Computed values

1. Mo<sub>2</sub>GaC [R3m]: N12 (remark: doubtful: it includes the strain energy of another functional's geometry) ΔE<sub>f</sub> -0.27 eV/atom
2. Mg<sub>2</sub>CuAl [P4mm]: OFR2 (remark: doubtful: it includes the strain energy of another functional's geometry) ΔE<sub>f</sub> -0.05 eV/atom
3. Fr<sub>2</sub>TeCl<sub>6</sub> [Fm-3m]: DFT-r2SCAN ΔE<sub>f</sub> -1.50 eV/atom
4. Hf5ZrS3 [R3]: AM05 (remark: doubtful: it includes the strain energy of another functional's geometry) ΔE<sub>f</sub> -1.04 eV/atom